First-principles data

At the r2SCAN+U level, Hg2NiTeO6 (R-3) shows a mean electron mass of 0.20 electron masses.